First-principles data

According to hybrid DFT (HSE06), a substitutional barium impurity at the potassium site in KNaO6Ru2 (C2/c, No. 15) (1 in 4) (remark: not the ground state) has a substitution energy E_sub of -2.12 eV. At the MVS level, a neutral vacancy on the arsenic sublattice (next to 3 Al and 3 In) in ordered In0.75Al0.25As (R-3m, No. 166) (32-atom cell) (remark: doubtful) shows a density of states within about 0.4 eV of the Fermi energy of 0.241 states/eV per atom. According to DFT (r2SCAN), a substitutional yttrium impurity at the barium site in ordered Ba0.5Ca0.5O (Pnma, No. 62) (1 in 8) has a total magnetic moment per cell of 1 μB and a highest spin magnetic moment among all atomic sites of 0.068 μB. At the hybrid DFT (HSE06) level, neutral interstitial lithium in AlIn5Sb6 (P3m1, No. 156) (36-atom cell, from the pure elements) (remark: doubtful: it includes the strain energy of another functional's geometry) shows a formation energy E_f of 0.10 eV. According to hybrid DFT (HSE06), the (001) surface of InBr2 (Pnna) (15.5 Å film) has a computed direct band gap of 3.599 eV. According to DFT (r2SCAN), a substitutional molybdenum impurity at the titanium site (site 5 of 5) in HfN7NbTi5 (Imm2, No. 44) (10% Mo) has an a-axis length of 3.040 Å, a b of 4.319 Å, a c lattice constant of 21.42 Å, a mean distance between the dopant and its 6 nearest neighbours of 2.192 Å and a relative variation of the volume per atom of 0.387 %. According to PET-OMat-S (machine-learned potential), a neutral vacancy on the chlorine sublattice in a sheet of AgBrCl (36-atom cell, from the pure elements) has a formation energy E_f of 0.84 eV. According to revTPSS, a neutral B-on-As antisite (site 3 of 3) in B5PAs3Sb (R3m) (40-atom cell, from the pure elements) (remark: doubtful: it includes the strain energy of another functional's geometry) has a formation energy E_f of 2.05 eV.